DFT results

We ran r²SCAN on Tb₂Ge₂O₇ (110) [C2/m] (remark: 4f levels left out) and found that its ionization potential is 6.7 eV.
When KTa₈C₄Se₈ [P-3m1] is calculated with r²SCAN, the net moment is 0.0 μB per atom.
When the (0001) surface of ZnAlSe2 [P-3m1] is calculated with r²SCAN+rVV10, the surface energy is 0.1 J/m².
We ran r²SCAN+rVV10 on Li₂Ca₉Sn₃O₄ [Cmmm] and found that its energy of formation is -1.8 eV per atom.